Computed values

Within DFT (LDA), monoclinic Ni4CuAgAl6 in C2/m (remark: doubtful: it includes the strain energy of another functional's geometry) is found to have an excess enthalpy over a mechanical mixture of Cmmm Ni2CuAl3 and Cmmm Ni2AgAl3 of 8.067 meV/atom.